{"compound": "Ga2Ge2O7", "space_group": "C2/c", "method": "SevenNet-l3i5 (machine-learned potential)", "elastic Debye temperature [K]": 453.4}
{"compound": "TaSiGe", "space_group": "P3112", "method": "PET-OMat-S (machine-learned potential)", "elastic Debye temperature [K]": 435.1}
{"compound": "Pd₂AsSe", "space_group": "P2₁/c", "method": "GGA-PBEsol", "elastic Debye temperature [K]": 232.4}
{"compound": "CsAcTe₂", "space_group": "R3̄m", "method": "GGA-PBEsol", "elastic Debye temperature [K]": 143.1}
{"compound": "Zr₂NiGeSi", "space_group": "C2/m", "method": "GGA-PBEsol", "elastic Debye temperature [K]": 438.3}
{"compound": "Sr3NiAu", "space_group": "C2/m", "method": "GGA-PBEsol", "elastic Debye temperature [K]": 151.6}
{"compound": "Ga3AlP2NAs", "space_group": "Pm", "method": "GFN1-xTB (tight binding)", "elastic Debye temperature [K]": 367.6}
{"compound": "CaAu₂Al", "space_group": "Pnma", "method": "GGA-PBEsol", "elastic Debye temperature [K]": 223.7}